Calculated properties

formula	symmetry	case	functional	remark	highest-frequency Γ mode without LO–TO splitting [cm-1]
cubic LiYPdSi	F-43m	-	HSE06 hybrid DFT	without LO-TO splitting	356
orthorhombic Nb2Ni3	Immm	fixed Nb2Pt3 cell	MACE-MPA-0 (machine-learned potential)	without LO-TO splitting	144
tetragonal Li2CdI4	P-42m	(001) plane strained biaxially by +2.4%	r2SCAN meta-GGA	without LO-TO splitting	293
MgY2ZrN4	I-42m	-	PBE0	without LO-TO splitting	690
GaBAs2	P3m1	-	DFT (PBEsol)	without LO-TO splitting	628
tetragonal Tl2SnTe	I-42d	-	GAM	without LO-TO splitting	125
SrNiSeO6	P312	-	r2SCAN meta-GGA	without LO-TO splitting	723
LiTiRuSb	F-43m	-	optPBE-vdW	without LO-TO splitting	394